Computed values

indium zinc oxide (amorphous, 1 In per 1 Zn), O atom (bonded to 2 In and 1 Zn at 2.00 to 2.14 Å), melt-quench model no. 4, without defects | HSE06 on r2SCAN geometries (remark: such values missed their lab check; a learned potential made the glass) | NQCC C_Q for ¹⁷O: 5.04 MHz
amorphous InGaZnO_x (In/Ga/Zn molar ratio 2/2/1), O atom (bonded to 1 In and 2 Ga at 1.81 to 2.09 Å), melt-quench model no. 1, without defects | r2SCAN meta-GGA (remark: such values missed their lab check; a learned potential made the glass) | NQCC C_Q for ¹⁷O: 3.31 MHz | quadrupole asymmetry parameter η: 0.66
amorphous InGaZnO_x (In/Ga/Zn molar ratio 1/3/2), O atom (bonded to 1 In, 1 Ga and 1 Zn; 3.36 Å from the defect) at interstitial H (charge -1; as H on metal; nearest metals Ga at 1.6 Å, Zn at 2.0 Å, Ga at 2.6 Å, Ga at 2.9 Å and Ga at 3.0 Å) | LAK on r2SCAN geometries (remark: such values missed their lab check; a learned potential made the glass; usually not the lowest form at this charge) | NQCC C_Q for ¹⁷O: 4.35 MHz
InGaZnO4 (amorphous, low density, 4.75 g/cm³), O atom (bonded to 1 In and 2 Zn at 1.84 to 2.07 Å), melt-quench model no. 3, without defects | r2SCAN meta-GGA (remark: such values missed their lab check; a learned potential made the glass) | NQCC C_Q for ¹⁷O: 4.70 MHz | quadrupole asymmetry parameter η: 0.38
indium gallium oxide (amorphous, 1 In per 5 Ga), O atom (bonded to 3 Ga at 1.81 to 1.98 Å) (the lower in coupling of 2 such), melt-quench model no. 2, without defects | r2SCAN meta-GGA (remark: such values missed their lab check; a learned potential made the glass; the sign means little, as η is near 1) | NQCC C_Q for ¹⁷O: -3.83 MHz | quadrupole asymmetry parameter η: 0.90
indium zinc oxide (amorphous, 2 In per 1 Zn), O atom (bonded to 4 In; 3.25 Å from the defect) at interstitial H (charge -1; as H on metal; nearest metals Zn at 1.7 Å, In at 2.0 Å, Zn at 2.7 Å, In at 2.8 Å and In at 3.2 Å) | HSE06 on r2SCAN geometries (remark: such values missed their lab check; a learned potential made the glass; usually not the lowest form at this charge) | NQCC C_Q for ¹⁷O: 4.24 MHz
amorphous InGaZnO_x (In/Ga/Zn molar ratio 3/1/2), O atom (bonded to 3 In and 1 Zn at 1.99 to 2.24 Å), melt-quench model no. 4, without defects | r2SCAN with semicore states (remark: such values missed their lab check; a learned potential made the glass) | NQCC C_Q for ¹⁷O: 2.67 MHz
amorphous Ga-Zn oxide (Ga:Zn = 5:1), O atom (bonded to 2 Ga and 1 Zn; to 2 Ga and 2 Zn without the defect; 2.52 Å from the defect) at interstitial H (charge +1; as a hydroxyl; nearest metals Ga at 2.5 Å, Ga at 2.5 Å, Zn at 2.5 Å, Zn at 2.5 Å and Ga at 2.6 Å) | LAK on r2SCAN geometries (remark: such values missed their lab check; a learned potential made the glass; includes a lasting rearrangement of the glass) | NQCC C_Q for ¹⁷O: 4.94 MHz
indium zinc oxide (amorphous, 1 In per 5 Zn), O atom (bonded to 4 Zn; 3.51 Å from the defect) at interstitial H (charge +1; as a hydroxyl; nearest metals Zn at 2.5 Å, Zn at 2.5 Å, Zn at 2.5 Å, Zn at 2.6 Å and Zn at 2.7 Å) | r2SCAN meta-GGA (remark: such values missed their lab check; a learned potential made the glass) | NQCC C_Q for ¹⁷O: -2.42 MHz | quadrupole asymmetry parameter η: 0.61
amorphous InGaZnO_x (In/Ga/Zn molar ratio 2/1/2), O atom (bonded to 2 In and 1 Zn; 3.02 Å from the defect) at interstitial H (charge -1; as H on metal; nearest metals Zn at 1.6 Å, In at 2.1 Å, Zn at 2.5 Å, Ga at 2.5 Å and Zn at 3.2 Å) | HSE06 on r2SCAN geometries (remark: such values missed their lab check; a learned potential made the glass; usually not the lowest form at this charge; includes a lasting rearrangement of the glass) | NQCC C_Q for ¹⁷O: 4.29 MHz
amorphous InGaZnO_x (In/Ga/Zn molar ratio 5/1/3), O atom (bonded to 3 In and 1 Ga at 1.85 to 2.41 Å), melt-quench model no. 4, without defects | r2SCAN meta-GGA (remark: such values missed their lab check; a learned potential made the glass) | NQCC C_Q for ¹⁷O: -2.73 MHz | quadrupole asymmetry parameter η: 0.75
amorphous InGaZnO_x (In/Ga/Zn molar ratio 10/1/1), O atom (bonded to 2 In and 1 Ga; 2.96 Å from the defect) at interstitial H (charge +1; as a hydroxyl; nearest metals In at 2.6 Å, In at 2.6 Å, Ga at 2.7 Å, In at 3.1 Å and Zn at 3.2 Å) | HSE06 on r2SCAN geometries (remark: such values missed their lab check; a learned potential made the glass) | NQCC C_Q for ¹⁷O: 5.43 MHz
a-Ga2O3, O atom (bonded to 4 Ga; 2.20 Å from the defect) at an O vacancy holding one H (charge -1; as H on metal; the missing O was bonded to 3 Ga; nearest metals Ga at 1.8 Å, Ga at 1.9 Å, Ga at 2.4 Å, Ga at 3.3 Å and Ga at 3.6 Å) | r2SCAN meta-GGA (remark: such values missed their lab check; a learned potential made the glass; metals trap two of the electrons, and in HSE06 such forms are almost never as stable as charge +1) | NQCC C_Q for ¹⁷O: 2.89 MHz | quadrupole asymmetry parameter η: 0.55
amorphous In-Ga-Zn oxide (In:Ga:Zn = 4:1:1), O atom (bonded to 4 In; 3.49 Å from the defect) at interstitial H (charge -1; as H on metal; nearest metals In at 1.8 Å, In at 2.0 Å, In at 2.9 Å, In at 3.0 Å and Ga at 3.0 Å) | LAK on r2SCAN geometries (remark: such values missed their lab check; a learned potential made the glass; usually not the lowest form at this charge) | NQCC C_Q for ¹⁷O: -2.66 MHz
a-In2O3, O atom (bonded to 3 In at 2.04 to 2.21 Å), melt-quench model no. 4, without defects | r2SCAN with semicore states (remark: such values missed their lab check; a learned potential made the glass) | NQCC C_Q for ¹⁷O: -4.30 MHz
indium gallium oxide (amorphous, 2 In per 1 Ga), O atom (bonded to 3 In and 1 Ga; 3.51 Å from the defect) at an O vacancy holding one H (charge +1; as H on metal; the missing O was bonded to 2 In and 1 Ga; nearest metals In at 2.0 Å, In at 2.1 Å, Ga at 2.8 Å, In at 3.1 Å and Ga at 3.2 Å) | LAK on r2SCAN geometries (remark: such values missed their lab check; a learned potential made the glass; includes a lasting rearrangement of the glass) | NQCC C_Q for ¹⁷O: -2.85 MHz
amorphous InGaZnO_x (In/Ga/Zn molar ratio 2/1/1), O atom (bonded to 2 In, 1 Ga and 1 Zn; 3.94 Å from the defect) at an O vacancy (charge +2; the missing O was bonded to 1 In and 2 Ga; nearest metals In at 2.0 Å, Ga at 2.6 Å, Ga at 2.7 Å, Zn at 3.1 Å and Zn at 3.3 Å) | LAK on r2SCAN geometries (remark: such values missed their lab check; a learned potential made the glass) | NQCC C_Q for ¹⁷O: 1.99 MHz
amorphous In-Ga-Zn oxide (In:Ga:Zn = 4:2:3), O atom (bonded to 1 In and 2 Ga; 2.51 Å from the defect) at an O vacancy holding two H (charge 0; as two H on metals; the missing O was bonded to 3 In; nearest metals In at 2.0 Å, In at 2.2 Å, In at 2.3 Å, Ga at 3.0 Å and Zn at 3.1 Å) | LAK on r2SCAN geometries (remark: such values missed their lab check; a learned potential made the glass) | NQCC C_Q for ¹⁷O: 3.85 MHz
amorphous InGaZnO_x (In/Ga/Zn molar ratio 2/1/3), O atom (bonded to 1 In and 3 Zn; 3.91 Å from the defect) at an O vacancy (charge 0; the missing O was bonded to 1 In, 2 Ga and 1 Zn; nearest metals Ga at 1.5 Å, In at 1.9 Å, Zn at 2.0 Å, Ga at 2.4 Å and In at 3.2 Å) | r2SCAN meta-GGA (remark: such values missed their lab check; a learned potential made the glass; the sign means little, as η is near 1) | NQCC C_Q for ¹⁷O: 3.09 MHz | quadrupole asymmetry parameter η: 0.97
gallium zinc oxide (amorphous, 1 Ga per 1 Zn), O atom (bonded to 1 Ga and 2 Zn; 2.53 Å from the defect) at an O vacancy holding two H (charge 0; as two H on metals; the missing O was bonded to 2 Ga and 1 Zn; nearest metals Ga at 1.8 Å, Zn at 1.9 Å, Ga at 2.2 Å, Zn at 3.2 Å and Ga at 3.2 Å) | LAK on r2SCAN geometries (remark: such values missed their lab check; a learned potential made the glass; the sign means little, as η is near 1) | NQCC C_Q for ¹⁷O: 2.71 MHz
indium zinc oxide (amorphous, 1 In per 3 Zn), O atom (bonded to 3 In and 2 Zn; to 3 In and 1 Zn without the defect; 3.13 Å from the defect) at an O vacancy (charge +2; the missing O was bonded to 2 In and 2 Zn; nearest metals In at 2.1 Å, Zn at 2.6 Å, Zn at 2.6 Å, In at 2.7 Å and Zn at 3.2 Å) | LAK on r2SCAN geometries (remark: such values missed their lab check; a learned potential made the glass; includes a lasting rearrangement of the glass; the sign means little, as η is near 1) | NQCC C_Q for ¹⁷O: -3.03 MHz
indium zinc oxide (amorphous, 1 In per 2 Zn), O atom (bonded to 1 In and 3 Zn; 3.18 Å from the defect) at an O vacancy (charge 0; the missing O was bonded to 2 In and 2 Zn; nearest metals Zn at 1.7 Å, In at 1.8 Å, In at 2.1 Å, Zn at 2.9 Å and Zn at 3.5 Å) | HSE06 on r2SCAN geometries (remark: such values missed their lab check; a learned potential made the glass; it may ionize in a larger cell) | NQCC C_Q for ¹⁷O: 2.79 MHz
amorphous InGaZnO_x (In/Ga/Zn molar ratio 1/3/6), O atom (bonded to 3 Ga at 1.87 to 1.93 Å), melt-quench model no. 2, without defects | r2SCAN with semicore states (remark: such values missed their lab check; a learned potential made the glass) | NQCC C_Q for ¹⁷O: 5.22 MHz
amorphous In-Ga oxide (In:Ga = 1:1), O atom (bonded to 1 In and 2 Ga at 1.87 to 2.20 Å), defect-free, quenched sample 4 | r2SCAN meta-GGA (remark: such values missed their lab check; a learned potential made the glass) | NQCC C_Q for ¹⁷O: 3.56 MHz | quadrupole asymmetry parameter η: 0.89